Compound; Symmetry; System; Method; Remark; Result; expt.
Al2S2Se; C2/m; two-dimensional structure, 1-layer-thick film; LDA; -; hole mass (harmonic mean over directions) 0.404 m_e; -
CaSn2O3; Pnma; -; MS0; doubtful: it includes the strain energy of another functional's geometry; formation energy -1.93 eV/atom; -
copper(I) tetracyanoborate; P-43m; -; HSE12s; -; "calculated widest gap near the Fermi level 5.206 eV; calculated gap between filled and empty levels 5.206 eV"; -
2H-TaS2; P63/mmc; Gd substituting for Ta, 12.5% Gd; HSE06+D3(BJ); -; "net spin moment of the cell 9 μB; largest spin moment on one atom 6.871 μB"; -
TaW5Mo2; I4/mmm; neutral molybdenum-on-tantalum antisite defect, calculated in a cell of 32 atoms; r²SCAN+SOC; -; density of states within about 0.4 eV of the Fermi level 0.408 states/eV per atom; -
TiMo5Ge2; P-4m2; neutral germanium-on-molybdenum antisite defect (next to 2 Ti), calculated in a cell of 32 atoms; r²SCAN; -; largest shift of a host atom 0.071 Å; -
TiMnFeAl; F-43m; -; GGA-PBEsol; -; lowest optical phonon at the zone centre (negative if imaginary) 230.2 cm⁻¹; -
Mo2V2S5Se3; P1; In substituting for Mo (next to 3 S and 3 Se), 1 in 4; r²SCAN+D3(BJ); doubtful: the cells may be in different spin or electronic states, so their differences needn't come from the stated change; density of states within about 0.4 eV of the Fermi level 0.474 states/eV per atom; -
H4NI; P4/nmm; -; vdW-DF2; -; bulk modulus 11 GPa; H4NI (8-coordinate, Pm-3m): bulk modulus = 18.8 GPa (8-coordinate polymorph)
Pu2Ni2In (100); P4/mbm; 3.5 Å thick film; GGA-PBEsol; not the ground state; magnetic moment 2.27 μB/atom; -
CaAuZn3 (100); I4mm; 8.1 Å thick film; GGA-PBEsol; -; work function 3.65 eV; -
Ni2InGa2; -; thin film exposing the (10-10) face, ≈11-Å-thick layer, indices in the ordered crystal's lattice basis; GGA-PBEsol; -; "lattice constant a 4.231 Å; lattice constant b 4.827 Å; mean distance to the nearest neighbour 2.389 Å; height between the outermost atoms 9.616 Å"; -
TaZn2Al5; C2/m; Hf substituting for Ta, 1 in 4; TM; -; density of states within about 0.4 eV of the Fermi level 0.365 states/eV per atom; -
AgSn (110); I4/m; 15.0 Å thick film; PET-OMat-S (machine-learned potential); -; surface energy 0.36 J/m2; -
LiMgPtSb; F-43m; -; HSE; -; calculated band gap 0.00 eV; -
PtCu5; Cm; -; GGA-PBEsol; -; density of states within about 0.4 eV of the Fermi level 0.393 states/eV per atom; -